Calculated properties

* Mg4RhPd2Au (R-3m): PBEsol (remark: doubtful: the cell is unstable against strain in DFT) single-crystal elastic constant C11 173.8 GPa, single-crystal elastic constant C12 90.76 GPa, single-crystal elastic constant C13 59.32 GPa, single-crystal elastic constant C33 200.9 GPa, single-crystal elastic constant C44 12.43 GPa
* HfPd2Si2 (I4/mmm): PBEsol (remark: doubtful: the cell is unstable against strain in DFT) single-crystal elastic constant C11 157.5 GPa, single-crystal elastic constant C12 209.1 GPa, single-crystal elastic constant C13 159.1 GPa, single-crystal elastic constant C33 286.1 GPa, single-crystal elastic constant C44 60.38 GPa
* HfTiFeIr (F-43m): PBEsol single-crystal elastic constant C11 294.5 GPa, single-crystal elastic constant C12 158.1 GPa, single-crystal elastic constant C44 67.21 GPa, Poisson's ratio (Hill) 0.350, vL (polycrystal) 4.724 km/s, transverse sound velocity vt of the polycrystalline aggregate 2.267 km/s
* Pd6Al (R-3): SevenNet-0 (machine-learned potential) single-crystal elastic constant C11 209.6 GPa, single-crystal elastic constant C12 143.6 GPa, single-crystal elastic constant C13 136.8 GPa, single-crystal elastic constant C33 227.8 GPa, single-crystal elastic constant C44 17.49 GPa, maximum zone-centre vibrational frequency of the computational cell 174.0 cm⁻¹
* Hf2CrSi2 (P4/mbm): PBEsol (remark: doubtful: the cell is unstable against strain in DFT) single-crystal elastic constant C11 181.5 GPa, single-crystal elastic constant C12 233.5 GPa, single-crystal elastic constant C13 121.5 GPa, single-crystal elastic constant C33 264.0 GPa, single-crystal elastic constant C44 151.2 GPa
* ZrPd5Zn4 (P4/mmm): SevenNet-0 (machine-learned potential) (remark: doubtful: it relaxed to a cell whose proportions differ from the given one's by over 8%) single-crystal elastic constant C11 119.5 GPa, single-crystal elastic constant C12 127.4 GPa, single-crystal elastic constant C13 123.0 GPa, single-crystal elastic constant C33 152.6 GPa, single-crystal elastic constant C44 33.66 GPa
* Mg2NiCu (Fm-3m): EAM (force field) single-crystal elastic constant C11 74.61 GPa, single-crystal elastic constant C12 82.80 GPa, single-crystal elastic constant C44 50.45 GPa
* RbMnBr3 (P63/mmc): HSE06 (remark: not the ground state) single-crystal elastic constant C11 23.65 GPa, single-crystal elastic constant C12 8.60 GPa, single-crystal elastic constant C13 4.59 GPa, single-crystal elastic constant C33 37.26 GPa, single-crystal elastic constant C44 -2.55 GPa, maximum local spin moment 4.652 μ_B [expt.: ordered moment = 3.6 μB (CsNiCl3 type, for Mn, extrapolated to 0 K, neutron diffraction)]